First-principles data

| Crystal | System | Functional | Remark | Bond distance R(F–Cl) [Å] | Height above the topmost non-hydrogen atom of the adsorbate-free surface [Å] |
|---|---|---|---|---|---|
| non-crystalline Al$_2$O$_3$ carrying 7.2 OH per nm² of surface | F atom (in ClF; bonded to Cl) of reacted ClF3 (split into ClFO (with O from the slab, with no bond to the surface) and 2 × F (on Al)), adsorbed at an areal density of 0.90/nm² | r²SCAN+rVV10 | one small patch, and a learned potential made the glass; the surface is metastable, as it has a lower form; other products may be lower | 1.69 | 1.5 |